Simulation summary

With r²SCAN molecular dynamics, we obtain for the recoil ejection of TiO from the surface of TiN(100) with 2 O substituted for each N at 8.4 per nm², from the bare surface (outward-normal kick to the whole TiO group incl. shared ligands, 3 Ti-O and 1 O-Ti bonds to the surface, Ti 0.61 Å below the highest atom, 0.71 nm² cell, 0 K, single trajectory at 13.89 eV recoil) a local moment μ(TiO) (within atomic spheres, t = 93.9 fs) of 1.19 Bohr magnetons, a local moment μ(TiO) (within atomic spheres, t = 127.59 fs) of 1.15 Bohr magnetons and a local moment μ(TiO) (within atomic spheres, t = 172.5 fs) of 0.57 Bohr magnetons.